Simulation summary

Cd4Se3Te (space group R3m), (11-20) surface, 6.6 Å film
functional: HSE06
computed smallest valence-to-conduction band gap at the same k-point: 2.248 eV

InSnI₃(110) slab (space group C2/m, #12), 4.3 Å film
functional: HSE06
computed smallest valence-to-conduction band gap at the same k-point: 3.206 eV

lithium zinc germanate(010) slab (space group Pmn2₁, #31), 11.0 Å film
functional: HISS
computed smallest valence-to-conduction band gap at the same k-point: 6.111 eV

HgZnS₂(100) slab (space group Pmn2₁, #31), 9.8 Å film
functional: LDA
computed smallest valence-to-conduction band gap at the same k-point: 1.149 eV